Q: What does CCSD(T)//ωB97X-D3(BJ) give for the dipolar dissociation (DD) channel e⁻ + GeH3(OH) → H⁻ + [GeH2(OH)]⁺ + e⁻ (gas phase) (remark: not checked against measurements)?
A: The thermodynamic threshold energy at 0 K is 10.33 eV.

Task: estimate the r²SCAN-D4//ωB97X-D3(BJ) result for Br⁻ production by DEA to gas-phase CFBr2I with CFBrI as the neutral fragment (remark: not checked against measurements).
Answer: thermodynamic threshold energy at 0 K -0.99 eV

Q: What does ωB97M-V//ωB97X-D3(BJ) give for the gas-phase dissociative electron attachment e⁻ + CH3CHF2 → CH3CF2 + H⁻ (parent molecule: 1,1-difluoroethane) (remark: not checked against measurements)?
A: The thermodynamic threshold energy at 0 K is 3.51 eV.

Task: estimate the B2GP-PLYP-D3(BJ)//ωB97X-D3(BJ) result for the gas-phase dissociative electron attachment e⁻ + Zr(OiPr)2 → Zr(OiPr) + OiPr⁻ (remark: not checked against measurements; a ground state's spin is unsure; spin-contaminated).
Answer: thermodynamic threshold energy at 0 K 3.29 eV

Task: estimate the PBE0-D3(BJ)//ωB97X-D3(BJ) result for the gas-phase dissociative ionization e⁻ + ZnCl(StBu) → Zn(StBu) + Cl⁺ + 2 e⁻ (remark: not checked against measurements).
Answer: thermodynamic threshold energy at 0 K 17.41 eV

Task: estimate the r²SCAN-D4//ωB97X-D3(BJ) result for the LaCl3⁺ + C2H4 + 2e⁻ channel in electron ionization of gas-phase LaCl3(C2H4) (remark: not checked against measurements).
Answer: thermodynamic threshold energy at 0 K 10.53 eV

Q: What does PBE0-D3(BJ)//ωB97X-D3(BJ) give for the gas-phase dissociative ionization e⁻ + InMe3(NMe3) → InMe3⁺ + NMe3 + 2 e⁻ (remark: not checked against measurements)?
A: The thermodynamic threshold energy at 0 K is 8.67 eV.

Q: What does ωB97M-V//ωB97X-D3(BJ) give for F⁻ production by DEA to gas-phase SeF5 with SeF4 as the neutral fragment (remark: not checked against measurements)?
A: The thermodynamic threshold energy at 0 K is -2.12 eV.

Q: What does r²SCAN-D4//ωB97X-D3(BJ) give for the gas-phase dissociative electron attachment e⁻ + InH3(NHMe2) → InH2(NHMe2) + H⁻ (remark: not checked against measurements)?
A: The thermodynamic threshold energy at 0 K is 2.38 eV.

Q: What does r²SCAN-D4//ωB97X-D3(BJ) give for the dissociative (e,2e) reaction of gas-phase IrO(OH)2 leading to neutral Ir(OH)2 and the O⁺ ion (remark: not checked against measurements; includes a large, rough spin-orbit shift; a ground state's spin is unsure)?
A: The thermodynamic threshold energy at 0 K is 18.89 eV.

Q: What does r²SCAN-D4//ωB97X-D3(BJ) give for the gas-phase dissociative electron attachment e⁻ + IrMe2 → IrMe⁻ + CH3 (remark: not checked against measurements)?
A: The thermodynamic threshold energy at 0 K is 1.51 eV.

Q: What does B2GP-PLYP-D3(BJ)//ωB97X-D3(BJ) give for GaH2⁻ formation by electron attachment to gas-phase GaH2I with loss of a neutral iodine atom (remark: not checked against measurements)?
A: The thermodynamic threshold energy at 0 K is 2.24 eV.

Q: What does ωB97M-V//ωB97X-D3(BJ) give for the ionizing electron–Si(SiH3) collision yielding SiH3⁺ + Si + 2e in the gas phase (remark: not checked against measurements)?
A: The thermodynamic threshold energy at 0 K is 10.51 eV.

Q: What does r²SCAN-D4//ωB97X-D3(BJ) give for the gas-phase ion-pair formation e⁻ + Rh(acac)(cod) → Rh(cod)⁺ + acac⁻ + e⁻ (acac: acetylacetonato, cod: 1,5-cyclooctadiene) (remark: not checked against measurements)?
A: The thermodynamic threshold energy at 0 K is 7.62 eV.

Q: What does ωB97M-V//ωB97X-D3(BJ) give for the gas-phase dissociative ionization e⁻ + WCl5(PMe3) → WCl4(PMe3) + Cl⁺ + 2 e⁻ (remark: not checked against measurements)?
A: The thermodynamic threshold energy at 0 K is 15.53 eV.

Task: estimate the ωB97M-V//ωB97X-D3(BJ) result for the gas-phase dissociative electron attachment e⁻ + MoO2Cl(OtBu) → MoO2(OtBu) + Cl⁻ (remark: not checked against measurements).
Answer: thermodynamic threshold energy at 0 K 0.65 eV